| compound | symmetry | theory | maximum atom-resolved spin moment [Bohr magnetons] |
|---|---|---|---|
| tetragonal chromium oxide trifluoride | P41, #76 | DFT-r2SCAN | 0.928 |